First-principles data

| compound | symmetry | system | method | result |
|---|---|---|---|---|
| BaMgGa | P4/nmm | Cd substituting for Ga, 1 in 8 | PBEsol | average DOS within approximately ±0.4 eV of the Fermi level 0.746 states/eV per atom |
| AgZn2MnS4 | I-42m | Ga substituting for Zn, 1 in 8 | MACE-MPA-0 (machine-learned potential) | substitution energy E_sub -0.52 eV |
| Ru2RhAl3 | P4/mmm | neutral Ru vacancy, 24-atom cell, from the pure elements | r2SCAN | E_form 1.49 eV |
| CsAgCl2 | P4/nmm | (100) surface, 12.4 Å film | WC | conduction band minimum below the vacuum level 3.08 eV |
| Pt1 V4(10-11) surface | R-3m, #166 | 3.5 Å thick film | TASK | vacuum work function 3.37 eV |
| Cr3 V2 | I4/mmm, #139 | neutral vanadium-on-Cr antisite defect (14-fold site), calculated in a cell of 25 atoms | HSE06 | average DOS within approximately ±0.4 eV of the Fermi level 0.645 states/eV per atom |
| Ca1 Cu1 Ga1 La1 | - | (110) slab, slab thickness of about 10 Å | PBEsol | cell parameter a 5.107 Å; b 7.222 Å; average nearest-neighbor distance ⟨d_NN⟩ 2.920 Å; vertical height h between the lowest and highest atoms 8.124 Å |
| Mo1 Nb5(010) surface | Cmmm, #65 | 13.7 Å thick film | LDA (VWN) | average DOS within approximately ±0.2 eV of the Fermi level 1.150 states/eV per atom |